| Formula | Case | Theory | Remark | Result |
|---|---|---|---|---|
| Pca2_1 HfO2 (011) slab in vacuum (8 cation layers) | top and bottom surfaces each with 3 adsorbed NH3 per 37 Å² cell, polar direction c | one-shot HSE06 on r2SCAN+rVV10 orbitals and geometries | not checked against measurements; includes the effect of the field from its faces' net charge; the bare film is only metastable; it may have no barrier to the lower form; only metastable | adsorption energy per NH3 relative to the bare film (negative if favorable) -0.884 eV |
| a free-standing (010) film of 6 cation layers cut from antipolar orthorhombic (Pbca) Hf0.5Zr0.5O2 | indexed on a 10.0 × 5.2 × 5.1 Å cell, Hf and Zr in alternate planes, with 2 H2O taken up on each face per 51 Å² cell | one-shot HSE06 on r2SCAN+rVV10 orbitals and geometries | the same calculation in r2SCAN+rVV10 missed its lab check; the bare film is only metastable | adsorption energy per H2O relative to the bare film (negative if favorable) -2.003 eV |
| Pca2_1 ZrO2 (011) slab in vacuum (8 cation layers) | polar axis along c, 2 O per surface replaced by 2 F each, per 38 Å² cell | PBEsol on r2SCAN+rVV10 geometries | not checked against measurements; includes the effect of the field from its faces' net charge; the bare film is only metastable; it may have no barrier to the lower form; only metastable | reaction energy relative to the bare film per O replaced by 2 F, consuming HF and releasing H2O (negative if favorable) -2.198 eV |